Simulation summary

* barium peroxide (Fm-3m): DFT (LDA) (remark: doubtful: a missing or small moment may come from starting with too little spin, or none) average DOS within approximately ±0.2 eV of the Fermi level 2.633 states/eV per atom, average electron speed at the Fermi level 1.384 10⁵ m/s, relative energy E_rel (reference: I4/mmm structure) 942.1 meV/atom
* PtNi₃ (R-3m), +3% shear strain between [1-100] and [0001]: DFT-PBEsol average DOS within approximately ±0.2 eV of the Fermi level 1.591 states/eV per atom, average electron speed at the Fermi level 2.681 10⁵ m/s, spin polarization near E_F -76.64 %, maximum local spin moment 0.738 Bohr magnetons, strain-induced change in total energy 3.343 meV/atom, tangential stress 3.027 GPa
* CaAuLi (Imm2), on the lattice of CaAuAg: DFT-HSE06 average DOS within approximately ±0.2 eV of the Fermi level 0.371 states/eV per atom
* PtAuBi₃ (P2₁/m): optB86b-vdW average DOS within approximately ±0.2 eV of the Fermi level 0.422 states/eV per atom
* Ti4C3 (C2/m), on the lattice of V4C3: r2SCAN+SOC average DOS within approximately ±0.2 eV of the Fermi level 0.292 states/eV per atom
* SrCu₂ (Fd-3m): WC average DOS within approximately ±0.2 eV of the Fermi level 0.691 states/eV per atom
* VPd3Cu2 (P4/mmm): DFT-HSE06 average DOS within approximately ±0.2 eV of the Fermi level 0.547 states/eV per atom
* NbPd (P4/nmm): DFT-PBEsol average DOS within approximately ±0.2 eV of the Fermi level 0.784 states/eV per atom, average electron speed at the Fermi level 3.664 10⁵ m/s, second-order elastic constant C11 225.4 GPa, second-order elastic constant C12 247.8 GPa, second-order elastic constant C13 154.1 GPa, second-order elastic constant C33 296.6 GPa